InGa$_{3}$Al$_{4}$P$_{8}$ (#160), Ge atom occupying an Al lattice site (site 2 of 4), 1 in 12 by DFT (PBEsol) (remark: doubtful) => net spin moment of the cell 0.250 μB, largest spin moment on one atom 0.037 μB
chalcopyrite CdGeAs$_{2}$, vanadium atom occupying a Ge lattice site, 1 in 8 by DFT (PBEsol) => net spin moment of the cell 0.990 μB, largest spin moment on one atom 1.037 μB
rhombohedral BiFeO$_{3}$ (#161), Co atom occupying a Fe lattice site, 1 in 6 by B3LYP => net spin moment of the cell 1 μB, largest spin moment on one atom 4.033 μB
Ag2CrGaF8 (Cmmm), neutral Ag vacancy, 24-atom cell by vdW-DF-cx => net spin moment of the cell 5 μB, largest spin moment on one atom 2.512 μB
Ga$_{2}$GeO$_{5}$ (#58), P atom occupying an O lattice site (site 2 of 4), 1 in 20 by optB86b-vdW => net spin moment of the cell 1 μB, largest spin moment on one atom 0.313 μB
BaCaMnTe$_{3}$ (#63), neutral Mn-on-Te antisite (6-fold site), 36-atom cell by DFT-LDA (remark: not the ground state) => net spin moment of the cell 33 μB, largest spin moment on one atom 4.313 μB
BaHfN2 (P4/nmm), In substituting for Hf, 1 in 8 by TASK (remark: doubtful: the moment doesn't fit the electron count, so bands are partly filled on this k-mesh) => net spin moment of the cell 0.704 μB, largest spin moment on one atom 0.202 μB
K3TaSe2Po2 (Fmm2), W substituting for Ta, 1 in 4 by vdW-DF-cx => net spin moment of the cell 1 μB, largest spin moment on one atom 0.662 μB
WMo$_{2}$S$_{5}$Te (#156), neutral W-on-Te antisite, 36-atom cell by DFT-LDA (remark: doubtful: the moment doesn't fit the electron count, so bands are partly filled on this k-mesh) => net spin moment of the cell 0.778 μB, largest spin moment on one atom 0.272 μB
BSF (#38), neutral Li in an interstitial position, 24-atom cell by DFT (PBEsol) (remark: doubtful) => net spin moment of the cell 0.000 μB, largest spin moment on one atom 0.000 μB
CaGe$_{3}$S$_{4}$ (#6), Al atom occupying a Ge lattice site (site 1 of 3), 8.33% Al by RS-DDH (remark: doubtful) => net spin moment of the cell 0.000 μB, largest spin moment on one atom 0.000 μB
LiNbO3-type ZnPbO$_{3}$, neutral Pb vacancy defect, 40-atom cell by DFT (PBEsol) => net spin moment of the cell 3.989 μB, largest spin moment on one atom 0.337 μB
wurtz-stannite AgCd$_{2}$GaS$_{4}$, Co atom occupying a Ga lattice site, 1 in 4 by r2SCAN meta-GGA => net spin moment of the cell 4 μB, largest spin moment on one atom 2.584 μB
CuInW$_{2}$O$_{8}$ (#3), neutral W vacancy defect (site 2 of 2), 24-atom cell by r2SCAN meta-GGA => net spin moment of the cell 4 μB, largest spin moment on one atom 0.957 μB
MoOCl$_{4}$ (#79), Nb atom occupying a Mo lattice site, 1 in 4 by r2SCAN+rVV10 => net spin moment of the cell 1 μB, largest spin moment on one atom 0.162 μB
KScTl$_{2}$I$_{6}$ (#146), neutral Cu in an interstitial position, 30-atom cell by r2SCAN meta-GGA => net spin moment of the cell 1 μB, largest spin moment on one atom 0.300 μB